First-principles data

| crystal | case | method | remark | result |
|---|---|---|---|---|
| bromellite (BeO) | P_O, [defect] = 1×10²⁰ cm⁻³, q = -1, ignoring scattering from mobile carriers | HSE06 (partly with r2SCAN force constants) + T-matrix and Boltzmann transport | the same calculation in r2SCAN missed its lab check on dopants that give free carriers; the defect's scattering is probably a little low; the change in the bonds probably reaches beyond the atoms calculated | mean defect scattering rate of 3 THz phonons 0.95 ns⁻¹; mean defect scattering rate of 4 THz phonons 3.9 ns⁻¹; mean defect scattering rate of 6 THz phonons 45 ns⁻¹; mean defect scattering rate of 8 THz phonons 210 ns⁻¹; mean defect scattering rate of 12 THz phonons 130 ns⁻¹; mean defect scattering rate of 16 THz phonons 120 ns⁻¹ |
| neutral loss of CO on electron ionization of gaseous CF3CO (products: CF3⁺ + CO + 2 e⁻) | parent molecule: trifluoroacetyl radical | ωB97M-V//ωB97X-D3(BJ) | not checked against measurements | reaction threshold energy from thermochemistry at 0 K 9.18 eV |